Relaxed structures from a DFT study of Co substituting for W at the coincidence interface of tetragonal WSi2(110) with Si-terminated 3C-SiC(111)

They can include metastable forms and reference structures, such as a clean host or a free molecule. Learned potentials proposed many of the starting structures, and made any amorphous part.

A periodic cell (CoSi54W26, net moment 1.7 μB), relaxed in r2SCAN:
81
Lattice="9.6348 0 0 0 9.6348 0 4.8174 4.8174 11.7056" pbc="T T T"
Co -0.001 0.003 0
W 3.216 0.002 0.001
W 6.419 0.003 0
W 0 3.218 0
W 3.21 3.213 0
W 6.424 3.213 0
W 0 6.422 0.001
W 3.21 6.427 0
W 6.425 6.427 0
Si 1.595 1.598 1.27
Si 4.817 1.619 1.294
Si 8.039 1.598 1.27
Si 1.616 4.82 1.294
Si 4.817 4.82 1.282
Si 8.018 4.82 1.294
Si 1.595 8.042 1.27
Si 4.817 8.021 1.294
Si 8.039 8.042 1.27
Si 3.206 3.208 2.611
Si 6.429 3.208 2.611
Si 9.635 3.218 2.607
Si 3.206 6.431 2.61
Si 6.429 6.431 2.611
Si 9.635 6.422 2.607
Si 3.215 9.637 2.607
Si 6.42 9.637 2.607
Si 9.635 9.637 2.611
W 1.6 1.602 3.888
W 4.817 1.609 3.906
W 8.035 1.602 3.888
W 1.606 4.82 3.905
W 4.817 4.82 3.902
W 8.028 4.82 3.906
W 1.6 8.037 3.888
W 4.817 8.031 3.905
W 8.035 8.037 3.888
Si 3.21 3.214 5.191
Si 6.424 3.214 5.191
Si 9.634 3.215 5.19
Si 3.21 6.427 5.191
Si 6.424 6.427 5.191
Si 9.635 6.425 5.19
Si 3.212 9.637 5.19
Si 6.422 9.637 5.19
Si 9.634 9.637 5.19
Si 4.817 4.82 6.516
Si 8.03 4.82 6.516
Si 11.24 4.82 6.516
Si 4.817 8.032 6.516
Si 8.028 8.031 6.515
Si 11.241 8.031 6.516
Si 4.817 11.242 6.516
Si 8.028 11.244 6.515
Si 11.241 11.244 6.515
W 3.217 3.22 7.819
W 6.417 3.22 7.819
W 9.635 3.214 7.801
W 3.217 6.42 7.819
W 6.417 6.42 7.819
W 9.635 6.427 7.801
W 3.21 9.637 7.801
W 6.424 9.637 7.801
W 9.635 9.637 7.804
Si 4.817 4.82 9.095
Si 8.032 4.82 9.099
Si 11.236 4.82 9.099
Si 4.817 8.036 9.099
Si 8.023 8.026 9.096
Si 11.246 8.026 9.096
Si 4.817 11.24 9.099
Si 8.023 11.249 9.095
Si 11.246 11.249 9.096
Si 6.412 6.415 10.436
Si 9.634 6.436 10.412
Si 12.857 6.415 10.437
Si 6.434 9.637 10.412
Si 9.635 9.637 10.424
Si 12.836 9.637 10.412
Si 9.634 12.838 10.412
Si 6.412 12.86 10.436
Si 12.857 12.86 10.436

A periodic cell (C36CoSi84W23), relaxed in r2SCAN with the first 30 atoms held:
144
Lattice="9.0288 0 0 4.4595 7.8506 0 -0.4558 -0.2653 24.1476" pbc="T T T"
Si -0.055 -0.036 20.827
Si 7.448 2.585 20.827
Si 1.467 2.605 20.884
Si 4.468 2.589 20.877
Si 2.936 5.221 20.877
Si 5.922 5.197 20.877
Si 2.953 -0.04 21.004
Si 5.972 -0.029 20.993
Si 8.93 5.203 21.004
C 8.975 1.719 21.373
C 4.418 4.322 21.438
C 2.96 1.753 21.627
C 5.986 1.76 21.574
C 7.391 4.273 21.568
C 10.493 4.323 21.627
C 5.844 6.931 21.568
C 8.92 6.942 21.581
C 11.993 6.951 21.574
Si 8.912 1.683 23.246
Si 4.374 4.296 23.319
Si 4.36 1.635 23.593
W 6.633 2.965 23.634
Si 11.082 5.598 23.593
W 4.332 6.918 23.634
Si 2.108 0.339 23.692
Si 6.671 0.378 23.738
W 2.113 2.98 23.669
Si 8.842 4.28 23.692
Si 6.616 5.601 23.697
W 8.863 6.909 23.809
Si 1.464 2.572 1.697
Si 5.97 2.583 1.729
Si 8.209 3.845 1.748
Si 3.689 3.866 1.693
Si 3.701 6.482 1.727
Si 5.904 7.804 1.749
W 3.72 1.255 1.806
W 8.237 1.256 1.814
W 5.946 5.179 1.789
W 10.462 5.185 1.804
Si 8.196 6.488 1.813
Si 10.452 7.801 1.813
Si 2.612 0.583 4.035
Si 7.136 0.588 4.036
Si 4.847 1.884 4.035
Si 9.365 1.885 4.04
W 2.587 3.195 4.04
W 7.101 3.198 4.046
Si 4.839 4.506 4.023
Si 9.359 4.508 4.03
Si 7.07 5.804 4.03
Si 11.592 5.808 4.032
W 4.816 7.12 4.047
W 9.333 7.123 4.068
W 3.742 1.205 6.311
W 8.255 1.212 6.304
Si 1.478 2.519 6.307
Si 5.995 2.519 6.303
Si 3.709 3.817 6.3
Si 8.236 3.826 6.312
W 5.973 5.135 6.291
W 10.486 5.14 6.305
Si 3.71 6.451 6.308
Si 8.229 6.451 6.323
Si 5.946 7.749 6.318
Si 10.463 7.751 6.337
W 2.6 3.147 8.549
W 7.137 3.15 8.544
Si 4.843 4.458 8.524
Si 2.637 0.54 8.627
Si 7.15 0.535 8.641
Si 4.865 1.838 8.608
Si 9.392 1.839 8.628
Si 9.401 4.475 8.607
Si 7.121 5.78 8.582
Si 11.615 5.764 8.586
W 4.821 7.072 8.552
W 9.362 7.075 8.615
Co 10.636 5.099 10.553
W 5.967 5.093 10.652
W 8.272 1.154 10.806
Si 5.998 2.515 10.845
Si 3.724 3.798 10.761
Si 8.21 3.753 10.771
Si 5.986 7.697 10.823
W 3.744 1.201 10.854
Si 3.712 6.357 10.855
Si 1.495 2.567 11.042
Si 8.304 6.25 11.033
Si 10.479 7.696 10.976
Si -0.075 0.084 13.241
Si 5.92 5.244 13.17
Si 5.963 0.004 13.35
Si 3.011 0.115 13.282
Si 4.383 2.539 13.256
Si 7.48 2.59 13.282
Si 2.883 5.258 13.3
Si 8.9 5.362 13.337
Si 1.427 2.662 13.398
C 4.405 4.345 13.847
C 5.926 7.019 13.848
C 5.948 1.759 13.933
C 7.434 4.373 13.896
C 11.949 6.995 13.943
C 8.967 1.777 14.027
C 10.404 4.431 13.95
C 8.921 7.056 14.043
C 2.907 1.793 14.07
Si 5.946 1.751 15.837
Si 4.419 4.36 15.773
Si 7.442 4.373 15.813
Si 5.925 7 15.785
Si 11.937 6.981 15.838
Si 2.936 1.764 15.908
Si 8.964 1.757 15.888
Si 10.436 4.395 15.862
Si 8.924 7.008 15.894
C 5.928 3.501 16.437
C 4.426 6.099 16.425
C 1.44 0.868 16.507
C 4.452 0.888 16.534
C 7.449 0.87 16.477
C 2.927 3.52 16.484
C 8.944 3.508 16.494
C 7.42 6.114 16.482
C 10.432 6.127 16.517
Si 5.936 3.483 18.333
Si 4.422 6.092 18.327
Si 1.447 0.859 18.381
Si 4.454 0.855 18.418
Si 7.451 0.855 18.36
Si 2.937 3.495 18.361
Si 8.953 3.49 18.376
Si 7.428 6.101 18.393
Si 10.425 6.107 18.411
C -0.063 -0.024 18.958
C 1.447 2.616 18.998
C 4.44 2.603 18.999
C 7.44 2.604 18.955
C 2.912 5.234 18.999
C 5.925 5.219 18.989
C 2.939 -0.01 19.073
C 5.969 -0.006 19.073
C 8.93 5.21 19.069

A periodic cell (C36CoSi84W23), relaxed in r2SCAN with the first 30 atoms held:
144
Lattice="9.0288 0 0 4.4595 7.8506 0 -0.4558 -0.2653 24.1476" pbc="T T T"
Si -0.055 -0.036 20.827
Si 7.448 2.585 20.827
Si 1.467 2.605 20.884
Si 4.468 2.589 20.877
Si 2.936 5.221 20.877
Si 5.922 5.197 20.877
Si 2.953 -0.04 21.004
Si 5.972 -0.029 20.993
Si 8.93 5.203 21.004
C 8.975 1.719 21.373
C 4.418 4.322 21.438
C 2.96 1.753 21.627
C 5.986 1.76 21.574
C 7.391 4.273 21.568
C 10.493 4.323 21.627
C 5.844 6.931 21.568
C 8.92 6.942 21.581
C 11.993 6.951 21.574
Si 8.912 1.683 23.246
Si 4.374 4.296 23.319
Si 4.36 1.635 23.593
W 6.633 2.965 23.634
Si 11.082 5.598 23.593
W 4.332 6.918 23.634
Si 2.108 0.339 23.692
Si 6.671 0.378 23.738
W 2.113 2.98 23.669
Si 8.842 4.28 23.692
Si 6.616 5.601 23.697
W 8.863 6.909 23.809
Si 1.454 2.597 1.697
Si 5.959 2.608 1.727
Si 3.676 3.89 1.692
Si 8.196 3.871 1.749
Si 3.689 6.508 1.727
Si 5.892 7.829 1.748
W 3.709 1.28 1.81
W 8.225 1.282 1.82
W 5.934 5.204 1.796
W 10.452 5.208 1.809
Si 8.185 6.514 1.812
Si 10.439 7.826 1.812
Si 2.592 0.634 4.029
Si 7.116 0.637 4.035
Si 4.825 1.933 4.031
Si 9.343 1.933 4.041
Si 4.818 4.555 4.024
Si 9.338 4.556 4.029
Si 7.045 5.851 4.03
Si 11.571 5.855 4.031
W 2.568 3.245 4.055
W 7.08 3.243 4.055
W 4.795 7.169 4.055
W 9.31 7.169 4.078
Si 1.453 -0.029 6.301
Si 5.968 -0.031 6.322
W 3.711 1.282 6.323
W 8.226 1.283 6.337
Si 1.455 2.598 6.307
Si 5.967 2.593 6.305
Si 3.679 3.892 6.318
Si 8.199 3.892 6.301
W 5.938 5.207 6.314
W 10.454 5.209 6.323
Si 3.679 6.523 6.305
Si 8.194 6.52 6.325
Si 2.6 0.642 8.577
Si 7.108 0.633 8.644
Si 4.826 1.925 8.592
Si 9.351 1.938 8.631
W 2.576 3.25 8.593
W 7.072 3.263 8.578
Si 4.826 4.56 8.568
Si 9.349 4.559 8.577
Si 7.045 5.851 8.578
Si 11.564 5.86 8.592
W 4.808 7.153 8.578
W 9.301 7.164 8.611
Co 5.926 5.2 10.634
Si 1.461 0.05 10.755
W 3.721 1.276 10.831
W 8.219 1.279 10.812
Si 5.962 2.612 10.792
Si 3.683 3.894 10.812
Si 8.272 3.861 10.755
W 10.453 5.221 10.831
Si 3.693 6.509 10.792
Si 8.149 6.493 10.824
Si 5.972 -0.029 11.032
Si 1.468 2.606 11.147
Si 5.944 5.21 13.083
Si -0.084 0.019 13.262
Si 3.039 0.057 13.275
Si 4.4 2.503 13.262
Si 7.481 2.533 13.262
Si 2.828 5.205 13.262
Si 9.057 5.229 13.275
Si 5.981 -0.023 13.366
Si 1.441 2.589 13.461
C 4.425 4.326 13.777
C 7.47 4.341 13.794
C 5.942 6.967 13.793
C 5.954 1.725 13.955
C 8.96 1.71 14.038
C 11.947 6.94 13.955
C 8.943 6.956 13.981
C 2.941 1.724 14.082
C 10.458 4.321 14.082
Si 4.436 4.332 15.745
Si 5.954 1.716 15.841
Si 7.458 4.341 15.769
Si 11.94 6.945 15.841
Si 5.936 6.956 15.769
Si 2.958 1.718 15.92
Si 8.961 1.711 15.899
Si 10.461 4.339 15.92
Si 8.939 6.953 15.861
C 5.944 3.475 16.412
C 4.435 6.067 16.412
C 1.45 0.827 16.495
C 4.468 0.834 16.526
C 7.451 0.832 16.489
C 2.964 3.476 16.496
C 8.942 3.468 16.495
C 7.43 6.075 16.455
C 10.439 6.088 16.526
Si 5.944 3.467 18.323
Si 4.428 6.072 18.323
Si 1.453 0.835 18.378
Si 4.464 0.826 18.415
Si 7.454 0.834 18.366
Si 2.955 3.471 18.368
Si 8.95 3.467 18.378
Si 7.435 6.078 18.383
Si 10.43 6.088 18.415
C -0.058 -0.043 18.955
C 1.453 2.596 18.989
C 4.454 2.578 18.996
C 7.441 2.586 18.955
C 2.92 5.214 18.996
C 5.931 5.202 18.982
C 2.944 -0.031 19.065
C 5.975 -0.027 19.078
C 8.934 5.191 19.065

A periodic cell (C36CoSi84W23, net moment 1 μB), relaxed in r2SCAN with the first 30 atoms held:
144
Lattice="9.0288 0 0 4.4595 7.8506 0 -0.4558 -0.2653 24.1476" pbc="T T T"
Si -0.055 -0.036 20.827
Si 7.448 2.585 20.827
Si 1.467 2.605 20.884
Si 4.468 2.589 20.877
Si 2.936 5.221 20.877
Si 5.922 5.197 20.877
Si 2.953 -0.04 21.004
Si 5.972 -0.029 20.993
Si 8.93 5.203 21.004
C 8.975 1.719 21.373
C 4.418 4.322 21.438
C 2.96 1.753 21.627
C 5.986 1.76 21.574
C 7.391 4.273 21.568
C 10.493 4.323 21.627
C 5.844 6.931 21.568
C 8.92 6.942 21.581
C 11.993 6.951 21.574
Si 8.912 1.683 23.246
Si 4.374 4.296 23.319
Si 4.36 1.635 23.593
W 6.633 2.965 23.634
Si 11.082 5.598 23.593
W 4.332 6.918 23.634
Si 2.108 0.339 23.692
Si 6.671 0.378 23.738
W 2.113 2.98 23.669
Si 8.842 4.28 23.692
Si 6.616 5.601 23.697
W 8.863 6.909 23.809
Si 1.455 2.597 1.696
Si 5.959 2.609 1.728
Si 3.677 3.89 1.694
Si 8.197 3.871 1.749
Si 3.689 6.507 1.728
Si 5.893 7.83 1.748
W 3.711 1.279 1.806
W 8.227 1.283 1.813
W 5.934 5.204 1.79
W 10.452 5.209 1.806
Si 8.185 6.514 1.813
Si 10.44 7.827 1.811
Si 2.593 0.634 4.03
Si 7.117 0.637 4.032
Si 4.826 1.933 4.032
Si 9.345 1.934 4.038
W 2.566 3.244 4.048
W 7.079 3.247 4.044
Si 4.817 4.554 4.025
Si 9.339 4.556 4.03
Si 7.048 5.852 4.031
Si 11.572 5.855 4.031
W 4.798 7.166 4.044
W 9.313 7.17 4.072
Si 1.459 -0.027 6.304
Si 5.976 -0.027 6.329
W 3.709 1.286 6.314
W 8.227 1.283 6.297
Si 1.45 2.594 6.32
Si 5.962 2.591 6.304
Si 3.672 3.887 6.311
Si 8.205 3.895 6.304
W 5.938 5.206 6.303
W 10.458 5.204 6.314
Si 3.676 6.519 6.304
Si 8.206 6.526 6.317
W 7.087 3.239 8.537
Si 4.795 4.541 8.55
W 4.796 7.176 8.537
Si 2.597 0.634 8.602
Si 7.126 0.642 8.614
Si 4.833 1.93 8.616
Si 9.327 1.923 8.62
W 2.528 3.221 8.616
Si 9.341 4.559 8.602
Si 7.085 5.873 8.554
Si 11.573 5.863 8.616
W 9.353 7.194 8.598
Co 8.213 1.273 10.647
W 5.945 5.21 10.654
Si 1.46 -0.043 10.795
W 3.724 1.272 10.844
Si 6.009 2.628 10.847
Si 3.683 3.893 10.849
Si 8.191 3.905 10.796
W 10.453 5.224 10.844
Si 3.732 6.54 10.846
Si 8.177 6.509 10.854
Si 6.037 0.008 11.004
Si 1.39 2.558 11.056
Si 5.946 5.211 13.174
Si -0.045 -0.035 13.288
Si 3.039 0.046 13.287
Si 4.383 2.519 13.254
Si 7.454 2.593 13.288
Si 2.833 5.181 13.254
Si 9.048 5.234 13.287
Si 5.987 -0.02 13.353
Si 1.437 2.587 13.416
C 4.414 4.32 13.835
C 5.947 1.732 13.937
C 7.48 4.356 13.88
C 11.95 6.93 13.937
C 5.96 6.967 13.879
C 8.941 1.7 13.953
C 8.955 6.962 13.988
C 2.928 1.725 14.069
C 10.453 4.309 14.069
Si 5.952 1.722 15.837
Si 4.428 4.327 15.763
Si 7.464 4.344 15.804
Si 11.944 6.94 15.837
Si 5.941 6.96 15.804
Si 2.951 1.721 15.911
Si 8.96 1.71 15.863
Si 10.461 4.33 15.911
Si 8.942 6.955 15.864
C 5.943 3.474 16.428
C 4.434 6.066 16.427
C 1.444 0.837 16.497
C 4.466 0.839 16.519
C 7.452 0.833 16.47
C 2.957 3.471 16.507
C 8.947 3.457 16.497
C 7.439 6.08 16.483
C 10.442 6.083 16.519
Si 5.944 3.465 18.328
Si 4.427 6.071 18.328
Si 1.45 0.841 18.378
Si 4.462 0.829 18.411
Si 7.456 0.835 18.357
Si 2.952 3.469 18.372
Si 8.954 3.46 18.378
Si 7.438 6.08 18.393
Si 10.432 6.085 18.412
C -0.059 -0.041 18.956
C 1.453 2.596 18.999
C 4.453 2.578 19
C 7.442 2.584 18.956
C 2.919 5.213 19
C 5.932 5.203 18.987
C 2.943 -0.027 19.067
C 5.975 -0.027 19.072
C 8.937 5.188 19.067

A periodic cell (C36CoSi84W23, net moment 1.2 μB), relaxed in r2SCAN with the first 30 atoms held:
144
Lattice="9.0288 0 0 4.4595 7.8506 0 -0.4558 -0.2653 24.1476" pbc="T T T"
Si -0.055 -0.036 20.827
Si 7.448 2.585 20.827
Si 1.467 2.605 20.884
Si 4.468 2.589 20.877
Si 2.936 5.221 20.877
Si 5.922 5.197 20.877
Si 2.953 -0.04 21.004
Si 5.972 -0.029 20.993
Si 8.93 5.203 21.004
C 8.975 1.719 21.373
C 4.418 4.322 21.438
C 2.96 1.753 21.627
C 5.986 1.76 21.574
C 7.391 4.273 21.568
C 10.493 4.323 21.627
C 5.844 6.931 21.568
C 8.92 6.942 21.581
C 11.993 6.951 21.574
Si 8.912 1.683 23.246
Si 4.374 4.296 23.319
Si 4.36 1.635 23.593
W 6.633 2.965 23.634
Si 11.082 5.598 23.593
W 4.332 6.918 23.634
Si 2.108 0.339 23.692
Si 6.671 0.378 23.738
W 2.113 2.98 23.669
Si 8.842 4.28 23.692
Si 6.616 5.601 23.697
W 8.863 6.909 23.809
Si 1.435 -0.02 1.744
Si 1.456 2.598 1.693
Si 5.962 2.609 1.724
Si 3.68 3.892 1.689
Si 8.198 3.873 1.745
Si 3.691 6.51 1.724
W 3.712 1.282 1.797
W 8.229 1.285 1.809
W 5.936 5.205 1.785
W 10.454 5.21 1.797
Si 8.186 6.515 1.812
Si 10.443 7.829 1.811
Si 2.593 0.634 4.022
Si 7.123 0.642 4.028
Si 4.833 1.936 4.023
Si 9.35 1.938 4.037
W 2.569 3.246 4.029
W 7.083 3.248 4.038
Si 4.819 4.556 4.016
Si 9.338 4.557 4.022
Si 7.049 5.854 4.019
Si 11.577 5.861 4.023
W 4.8 7.17 4.038
W 9.316 7.173 4.064
Si 1.462 -0.02 6.296
Si 5.982 -0.023 6.32
W 3.712 1.291 6.294
W 8.244 1.294 6.305
Si 1.465 2.604 6.316
Si 5.965 2.594 6.295
Si 3.672 3.889 6.292
Si 8.211 3.896 6.296
W 5.929 5.202 6.284
W 10.462 5.206 6.294
Si 3.679 6.521 6.295
Si 8.2 6.524 6.307
Co 2.596 3.262 8.432
W 7.086 3.24 8.519
Si 4.801 4.545 8.508
Si 7.081 5.872 8.545
W 4.795 7.177 8.519
W 9.323 7.177 8.546
Si 7.11 0.634 8.637
Si 2.6 0.656 8.589
Si 4.817 1.929 8.598
Si 9.359 1.943 8.62
Si 9.361 4.553 8.588
Si 11.563 5.851 8.598
W 5.918 5.195 10.619
Si 3.621 3.858 10.743
Si 1.465 -0.022 10.807
W 3.7 1.287 10.809
W 8.241 1.292 10.792
Si 5.954 2.63 10.846
Si 8.211 3.9 10.807
W 10.453 5.197 10.808
Si 3.705 6.493 10.845
Si 8.164 6.502 10.827
Si 5.979 -0.025 11.006
Si 1.45 2.595 11.196
Si 5.937 5.206 13.15
Si -0.08 0.028 13.275
Si 3.021 0.046 13.292
Si 4.393 2.509 13.266
Si 7.491 2.532 13.275
Si 2.83 5.196 13.266
Si 9.039 5.22 13.292
Si 5.974 -0.027 13.358
Si 1.435 2.586 13.49
C 4.407 4.316 13.819
C 7.471 4.33 13.849
C 5.933 6.973 13.85
C 5.951 1.721 13.948
C 11.942 6.94 13.948
C 8.938 6.953 13.981
C 2.943 1.716 14.09
C 8.957 1.709 14.069
C 10.453 4.327 14.09
Si 5.951 1.715 15.84
Si 4.423 4.325 15.758
Si 7.461 4.334 15.789
Si 11.937 6.943 15.84
Si 5.931 6.962 15.789
Si 2.956 1.714 15.927
Si 8.959 1.71 15.917
Si 10.456 4.339 15.927
Si 8.934 6.951 15.863
C 5.939 3.471 16.424
C 4.429 6.064 16.424
C 1.449 0.829 16.518
C 4.468 0.831 16.532
C 7.445 0.829 16.496
C 2.954 3.47 16.511
C 8.943 3.466 16.518
C 7.429 6.074 16.47
C 10.436 6.089 16.532
Si 5.942 3.464 18.325
Si 4.425 6.071 18.325
Si 1.453 0.836 18.388
Si 4.462 0.825 18.417
Si 7.451 0.832 18.368
Si 2.951 3.468 18.374
Si 8.951 3.466 18.388
Si 7.434 6.077 18.387
Si 10.428 6.088 18.417
C -0.06 -0.044 18.962
C 1.453 2.596 19.004
C 4.452 2.576 19.003
C 7.439 2.584 18.962
C 2.917 5.213 19.003
C 5.929 5.201 18.988
C 2.944 -0.032 19.075
C 5.973 -0.028 19.085
C 8.933 5.191 19.075

A periodic cell (C36CoSi84W23, net moment 1.2 μB), relaxed in r2SCAN with the first 30 atoms held:
144
Lattice="9.0288 0 0 4.4595 7.8506 0 -0.4558 -0.2653 24.1476" pbc="T T T"
Si -0.055 -0.036 20.827
Si 7.448 2.585 20.827
Si 1.467 2.605 20.884
Si 4.468 2.589 20.877
Si 2.936 5.221 20.877
Si 5.922 5.197 20.877
Si 2.953 -0.04 21.004
Si 5.972 -0.029 20.993
Si 8.93 5.203 21.004
C 8.975 1.719 21.373
C 4.418 4.322 21.438
C 2.96 1.753 21.627
C 5.986 1.76 21.574
C 7.391 4.273 21.568
C 10.493 4.323 21.627
C 5.844 6.931 21.568
C 8.92 6.942 21.581
C 11.993 6.951 21.574
Si 8.912 1.683 23.246
Si 4.374 4.296 23.319
Si 4.36 1.635 23.593
W 6.633 2.965 23.634
Si 11.082 5.598 23.593
W 4.332 6.918 23.634
Si 2.108 0.339 23.692
Si 6.671 0.378 23.738
W 2.113 2.98 23.669
Si 8.842 4.28 23.692
Si 6.616 5.601 23.697
W 8.863 6.909 23.809
Si 5.957 2.608 1.724
Si 10.481 2.596 1.697
Si 3.677 3.89 1.694
Si 8.196 3.869 1.745
Si 3.688 6.507 1.724
Si 5.891 7.83 1.745
W 3.708 1.28 1.799
W 8.223 1.282 1.812
W 5.933 5.204 1.786
W 10.451 5.207 1.799
Si 8.184 6.514 1.811
Si 10.438 7.826 1.81
Si 2.586 0.631 4.024
Si 7.111 0.634 4.033
Si 4.825 1.933 4.026
Si 9.338 1.93 4.038
W 2.563 3.242 4.042
W 7.076 3.243 4.04
Si 4.816 4.553 4.016
Si 9.333 4.552 4.024
Si 7.047 5.852 4.024
Si 11.571 5.856 4.026
W 4.793 7.165 4.04
W 9.31 7.169 4.06
Si 1.455 -0.029 6.297
Si 5.958 -0.037 6.334
W 3.707 1.278 6.298
W 8.209 1.274 6.307
Si 1.442 2.59 6.309
Si 5.959 2.585 6.298
Si 3.675 3.889 6.301
Si 8.2 3.895 6.297
W 5.946 5.212 6.289
W 10.449 5.207 6.298
Si 3.668 6.52 6.298
Si 8.204 6.526 6.31
Co 9.298 7.162 8.448
W 7.082 3.238 8.523
Si 4.795 4.542 8.537
Si 7.079 5.871 8.526
W 4.792 7.174 8.523
Si 2.606 0.631 8.593
Si 7.101 0.629 8.629
Si 4.823 1.907 8.6
Si 9.347 1.936 8.634
W 2.555 3.238 8.551
Si 9.342 4.569 8.593
Si 11.546 5.867 8.599
W 5.963 5.221 10.626
Si 1.473 -0.038 10.824
W 3.736 1.266 10.808
W 8.201 1.269 10.794
Si 5.965 2.624 10.84
Si 3.68 3.893 10.817
Si 8.201 3.915 10.824
W 10.452 5.239 10.808
Si 3.705 6.506 10.839
Si 8.206 6.527 10.803
Si 5.973 -0.028 11.085
Si 1.45 2.595 11.079
Si 5.953 5.216 13.157
Si -0.07 0.026 13.273
Si 3.031 0.047 13.29
Si 4.414 2.522 13.266
Si 7.494 2.542 13.273
Si 2.851 5.207 13.266
Si 9.044 5.228 13.29
Si 5.991 -0.017 13.389
Si 1.453 2.597 13.441
C 4.425 4.326 13.829
C 7.482 4.336 13.857
C 5.943 6.98 13.857
C 5.963 1.735 13.966
C 8.978 1.721 14.037
C 11.96 6.943 13.966
C 8.945 6.957 13.987
C 2.951 1.728 14.066
C 10.466 4.328 14.066
Si 5.961 1.725 15.847
Si 4.436 4.333 15.763
Si 7.468 4.339 15.793
Si 11.95 6.946 15.847
Si 5.939 6.966 15.793
Si 2.962 1.721 15.913
Si 8.974 1.719 15.901
Si 10.466 4.341 15.913
Si 8.939 6.954 15.865
C 5.948 3.478 16.433
C 4.44 6.069 16.433
C 1.458 0.836 16.511
C 4.473 0.838 16.526
C 7.46 0.837 16.49
C 2.962 3.475 16.504
C 8.954 3.47 16.511
C 7.435 6.078 16.475
C 10.444 6.091 16.526
Si 5.947 3.468 18.329
Si 4.431 6.073 18.329
Si 1.458 0.84 18.384
Si 4.465 0.829 18.414
Si 7.459 0.837 18.365
Si 2.955 3.471 18.37
Si 8.957 3.468 18.384
Si 7.438 6.08 18.39
Si 10.432 6.089 18.414
C -0.055 -0.04 18.962
C 1.457 2.599 19.002
C 4.455 2.579 19.002
C 7.445 2.588 18.962
C 2.921 5.215 19.002
C 5.934 5.204 18.991
C 2.948 -0.028 19.073
C 5.978 -0.025 19.079
C 8.938 5.192 19.073

A periodic cell (C36CoSi84W23, net moment 1 μB), relaxed in r2SCAN with the first 30 atoms held:
144
Lattice="9.0288 0 0 4.4595 7.8506 0 -0.4558 -0.2653 24.1476" pbc="T T T"
Si -0.055 -0.036 20.827
Si 7.448 2.585 20.827
Si 1.467 2.605 20.884
Si 4.468 2.589 20.877
Si 2.936 5.221 20.877
Si 5.922 5.197 20.877
Si 2.953 -0.04 21.004
Si 5.972 -0.029 20.993
Si 8.93 5.203 21.004
C 8.975 1.719 21.373
C 4.418 4.322 21.438
C 2.96 1.753 21.627
C 5.986 1.76 21.574
C 7.391 4.273 21.568
C 10.493 4.323 21.627
C 5.844 6.931 21.568
C 8.92 6.942 21.581
C 11.993 6.951 21.574
Si 8.912 1.683 23.246
Si 4.374 4.296 23.319
Si 4.36 1.635 23.593
W 6.633 2.965 23.634
Si 11.082 5.598 23.593
W 4.332 6.918 23.634
Si 2.108 0.339 23.692
Si 6.671 0.378 23.738
W 2.113 2.98 23.669
Si 8.842 4.28 23.692
Si 6.616 5.601 23.697
W 8.863 6.909 23.809
Si 1.457 2.589 1.695
Si 5.963 2.601 1.729
Si 3.681 3.882 1.692
Si 8.201 3.863 1.749
Si 3.694 6.501 1.728
Si 5.895 7.821 1.749
W 3.713 1.271 1.806
W 8.23 1.275 1.811
W 5.938 5.196 1.784
W 10.457 5.203 1.806
Si 8.189 6.506 1.812
Si 10.445 7.82 1.811
Si 2.595 0.618 4.034
Si 7.124 0.623 4.033
Si 4.83 1.917 4.03
Si 9.351 1.919 4.039
W 2.571 3.229 4.039
W 7.087 3.23 4.05
Si 4.821 4.538 4.013
Si 9.348 4.543 4.027
Si 7.057 5.839 4.02
Si 11.582 5.845 4.036
W 4.804 7.152 4.045
W 9.32 7.157 4.064
Si 1.452 -0.06 6.331
Si 5.988 -0.048 6.319
W 3.704 1.258 6.312
W 8.244 1.251 6.318
Si 1.458 2.572 6.305
Si 5.969 2.57 6.304
Si 3.687 3.875 6.292
Si 8.216 3.877 6.304
W 5.947 5.187 6.275
W 10.476 5.197 6.311
Si 3.704 6.505 6.331
Si 8.203 6.504 6.3
W 2.562 3.228 8.548
W 7.09 3.228 8.518
Si 4.807 4.531 8.513
Si 7.081 5.853 8.521
Co 4.797 7.171 8.501
Si 2.602 0.631 8.602
Si 7.127 0.624 8.639
Si 4.839 1.916 8.604
Si 9.347 1.913 8.636
Si 9.342 4.539 8.597
Si 11.567 5.848 8.611
W 9.331 7.165 8.554
W 5.915 5.244 10.601
Si 1.44 -0.024 10.798
W 3.7 1.272 10.81
W 8.231 1.259 10.794
Si 5.958 2.631 10.819
Si 3.669 3.89 10.814
Si 8.195 3.909 10.799
W 10.46 5.223 10.813
Si 3.706 6.522 10.824
Si 8.171 6.509 10.826
Si 5.973 -0.021 11.037
Si 1.446 2.594 11.126
Si 5.939 5.221 13.15
Si -0.089 0.047 13.269
Si 3.018 0.062 13.276
Si 4.395 2.524 13.259
Si 7.485 2.551 13.272
Si 2.836 5.217 13.259
Si 9.039 5.236 13.281
Si 5.972 -0.014 13.369
Si 1.44 2.606 13.462
C 4.412 4.332 13.818
C 7.471 4.346 13.845
C 5.928 6.99 13.837
C 5.95 1.737 13.949
C 8.931 6.966 13.979
C 11.942 6.955 13.956
C 2.939 1.734 14.073
C 8.961 1.733 14.05
C 10.456 4.341 14.075
Si 5.952 1.728 15.84
Si 4.426 4.338 15.757
Si 7.459 4.346 15.787
Si 5.929 6.973 15.783
Si 11.938 6.955 15.841
Si 2.954 1.727 15.916
Si 8.962 1.726 15.906
Si 10.458 4.35 15.917
Si 8.931 6.961 15.859
C 5.939 3.482 16.425
C 4.43 6.075 16.424
C 1.449 0.841 16.509
C 4.465 0.843 16.525
C 7.449 0.843 16.49
C 2.955 3.481 16.504
C 8.944 3.478 16.512
C 7.426 6.086 16.467
C 10.435 6.099 16.527
Si 5.942 3.471 18.326
Si 4.425 6.077 18.325
Si 1.453 0.843 18.383
Si 4.461 0.832 18.413
Si 7.453 0.84 18.366
Si 2.951 3.474 18.37
Si 8.951 3.473 18.384
Si 7.433 6.084 18.386
Si 10.427 6.093 18.414
C -0.06 -0.038 18.96
C 1.452 2.602 19
C 4.451 2.582 19
C 7.44 2.591 18.961
C 2.917 5.219 19
C 5.929 5.207 18.988
C 2.943 -0.026 19.072
C 5.973 -0.022 19.081
C 8.932 5.196 19.072
